Calculated properties

r2SCAN+D3(BJ)-ATM run on GeHfTa(0 0 1) slab (I4/mmm), 14.6 Å thick layer finished: workfunction = 3.2 eV
PBEsol run on In4Rh3(0001) slab (R-3m), 14.5 Å thick layer finished: workfunction = 4.3 eV
r2SCAN run on C6NbTi5(0 1 0) slab (C2/m), 4.6 Å thick layer finished: workfunction = 4.0 eV
PBEsol run on HfMo2Nb6(0 0 1) slab (C2/m), 9.3 Å thick layer finished: workfunction = 3.7 eV
HSE06 run on AgAlSr2(0 1 0) slab (P21/m), 4.7 Å thick layer finished: workfunction = 2.6 eV
HSE06 run on GaPd2Y, film, in (100) orientation,, about 7 Å thick, with indium in place of the outermost gallium finished: workfunction = 4.3 eV
HISS run on Ag8Sn3(1 0 0) slab (C2/m), 9.1 Å thick layer finished: workfunction = 4.2 eV
r2SCAN run on FeHf4Pt(1 0 1) slab (P4/mcc), 6.3 Å thick layer finished: workfunction = 3.9 eV
HISS+SOC run on AgAuSc, film, in (100) orientation,, about 9 Å thick, with copper in place of the outermost silver finished: workfunction = 3.9 eV
TM run on CSiZr2(1 0 0) slab (Pmn21), 9.6 Å thick layer finished: workfunction = 3.4 eV
r2SCAN+SOC run on Ca3Mg4Y2(10-11) slab (P-3m1), 12.9 Å thick layer finished: workfunction = 3.1 eV
mBEEF run on Mn3Pt (Pm-3m), (111) surface, 6.2 Å film (remark: doubtful) finished: workfunction = 4.6 eV
HSE06 run on HfPd2Pt(1 0 0) slab (I4/mmm), 9.9 Å thick layer finished: workfunction = 4.3 eV
HSE06 run on AlAu5, film, in (10-10) orientation,, film thickness ca. 13 Å, Miller–Bravais indices {11-20} in the hexagonal parent, Hg substitution at the outermost Au positions finished: workfunction = 4.4 eV
PBEsol run on CoMo4Ta5, film, in (110) orientation,, approximately 9 Å thick finished: workfunction = 4.7 eV
PBEsol run on CNP2Ti4(11-20) slab (P-3m1), 7.8 Å thick layer finished: workfunction = 4.0 eV
HSEsol run on Cu4Y3Zn2(1 1 0) slab (C2/m), 11.6 Å thick layer finished: workfunction = 3.5 eV
optB88-vdW run on Zr4NiGa (I422), (100) surface, 6.7 Å film finished: workfunction = 2.9 eV
HSE06 run on AgCu2Ni(1 0 0) slab (I4/mmm), 7.5 Å thick layer (remark: doubtful) finished: workfunction = 4.4 eV
r2SCAN run on Nb4Ti(1 0 0) slab (C2/m), 13.4 Å thick layer finished: workfunction = 3.6 eV
vdW-DF-C09 run on pyrite-type N2Pd(0 0 1) slab, 9.7 Å thick layer finished: workfunction = 4.4 eV
LDA run on Pt3Pd7 (C2/m), (100) surface, 6.9 Å film finished: workfunction = 5.1 eV
r2SCAN+SOC run on Pt5Ta(0 1 0) slab (Cmmm), 5.9 Å thick layer finished: workfunction = 4.9 eV
r2SCAN run on NbW3Mo (Fmm2), (010) surface, 6.7 Å film finished: workfunction = 4.8 eV
r2SCAN+D3(BJ) run on ordered Zr0.25Ti0.75Se2 (R-3m), 2D slab, 1-layer slab finished: workfunction = 5.4 eV
r2SCAN+D3(BJ) run on Mg5Sb(1 0 0) slab (Cmmm), 11.1 Å thick layer finished: workfunction = 3.7 eV
HSE06 run on Ir3W(1 1 1) slab (Pm-3m), 4.5 Å thick layer finished: workfunction = 5.4 eV
HSE12s run on In2NTi6(10-10) slab (P-3m1), 20.4 Å thick layer finished: workfunction = 4.2 eV
r2SCAN+rVV10 run on HfSe(1 0 0) slab (I41md), 8.8 Å thick layer finished: workfunction = 4.2 eV
HSE12s run on InRh5Ta4(1 1 0) slab (P4/mmm), 8.1 Å thick layer finished: workfunction = 4.5 eV
r2SCAN run on Ag8Y(1 0 1) slab (I4/mmm), 7.6 Å thick layer finished: workfunction = 4.0 eV
r2SCAN+SOC run on MgPd4Sn2 (R-3m), (0001) surface, 14.5 Å film finished: workfunction = 4.3 eV